{"compound": "Cs₄FeMo₃O₁₂", "space_group": "Cc", "method": "r²SCAN+U", "total magnetic moment per atom [μB/atom]": 0.00}
{"compound": "D88 Ti₅Si₃", "method": "r²SCAN", "total magnetic moment per atom [μB/atom]": 0.00}
{"compound": "ThSe2", "space_group": "Pnma", "method": "r²SCAN+rVV10", "total magnetic moment per atom [μB/atom]": 0.00}
{"compound": "Zn2GeTe4", "space_group": "I-4", "method": "HSE06", "total magnetic moment per atom [μB/atom]": 0.00}
{"compound": "alpha-BeH₂", "space_group": "Ibam", "method": "r²SCAN", "total magnetic moment per atom [μB/atom]": 0.00}
{"compound": "NiTiF₆", "space_group": "R3̄", "method": "r²SCAN+U", "total magnetic moment per atom [μB/atom]": 0.00}
{"compound": "Na₂Ti₆O₁₃", "space_group": "C2/m", "method": "r²SCAN+rVV10", "total magnetic moment per atom [μB/atom]": 0.00}
{"compound": "Fe₅Al₆", "space_group": "Immm", "method": "r²SCAN+rVV10", "total magnetic moment per atom [μB/atom]": 0.00}
{"compound": "Ba2AlGe2", "space_group": "P42/mmc", "method": "r²SCAN", "total magnetic moment per atom [μB/atom]": 0.00}
{"compound": "Ge₂Te₃", "space_group": "P3̄1m", "method": "HSE06", "total magnetic moment per atom [μB/atom]": 0.00}
{"compound": "Lu₄IrCd", "space_group": "F4̄3m", "method": "r²SCAN", "total magnetic moment per atom [μB/atom]": 0.00}
{"compound": "Pd₃Zn", "space_group": "P4/mmm", "method": "r²SCAN", "total magnetic moment per atom [μB/atom]": 0.00}
{"compound": "Cu₂ZrTe₃", "space_group": "C2/m", "method": "r²SCAN", "total magnetic moment per atom [μB/atom]": 0.00}
{"compound": "berlinite AlPO4", "space_group": "P3121", "method": "HSE06", "total magnetic moment per atom [μB/atom]": 0.00}
{"compound": "Fe3Ni2", "space_group": "P4/mmm", "experiment": "Fe0.6Ni0.4 (alloy, Fm-3m): saturation moment per atom = 1.82 μB", "method": "r²SCAN", "total magnetic moment per atom [μB/atom]": 1.95}
{"compound": "AlICl₂", "space_group": "C2/m", "method": "r²SCAN+rVV10", "total magnetic moment per atom [μB/atom]": 0.00}